First-principles data

Within r2SCAN+rVV10, the (30-34) Bi5La3Mg surface (P6_3/mcm) is found to have an electron work function of 3.96 eV. Within r2SCAN+rVV10, the AlB2-type YSi2 (11-20)/orthorhombic Sr3GeO (100) interface is found to have a shortest distance across the interface of 2.91 Å and an interface dipole Δ of 1.66 eV. Within r2SCAN+rVV10 with HSE06 band edges, a cubic MgAg (100)/cubic SrN2O6 (100) stack (remark: this method failed a lab check: a barrier's change between two metals on one substrate) is found to have a barrier height Φ_Bn of 0.895 eV and a barrier height Φ_Bp of 4.89 eV. Within r2SCAN+rVV10 with HSE06 band edges, rhombohedral LaCuO2 (11-20) grown on TiO2 (100) [P4_2/mnm] is found to have a VBO (LaCuO2 − TiO2) of 2.16 eV and a CBO (LaCuO2 − TiO2) of 2.60 eV. Within r2SCAN+rVV10, Fm-3m CeO2(111) on Pmn21 Ag3PS4(010) is found to have an ideal work of separation (W_sep) of 0.552 J m⁻², a shortest distance across the interface of 2.34 Å and an interface dipole Δ of -0.733 eV. Within r2SCAN+rVV10, a vertical MgCl2/PdS2 heterostructure of monolayers is found to have an adhesion energy of 10.8 meV/Å^2, an interlayer spacing of 3.31 Å and an interface dipole Δ of -0.0865 eV. Fm-3m ZrO2(111) on Pnma SnSe(100) was studied in r2SCAN+rVV10, where its ideal work of separation (W_sep) equals 0.412 J m⁻², its shortest distance across the interface equals 2.91 Å and its interface dipole Δ equals 0.149 eV. the bcc Ta (110)/tetragonal CuAlSe2 (101) interface was studied in r2SCAN+rVV10 (remark: this method failed a lab check: work of separation), where its ideal work of separation (W_sep) equals 2.27 J m⁻².